First-principles data

Calculations on Na3Ba3As2Bi (P-62m) with r2SCAN yield a calculated direct band gap of 1.199 eV.